Simulation summary

With PBE+D3, we obtain for GaAuSe2 (space group #187) (remark: doubtful: it includes the strain energy of another functional's geometry) a formation energy from the elements of -0.01 eV/atom. Calculations on FeRbBr4 (space group #123) with PBEsol yield a formation energy from the elements of -0.93 eV/atom.